{"formula": "reaction NHF2(g) + e⁻ → NF2⁺(g) + H(g) + 2e⁻", "xc": "CCSD(T)//ωB97X-D3(BJ)", "remark": "not checked against measurements", "minimum energy thermochemically required for the reaction at 0 K [eV]": 14.69}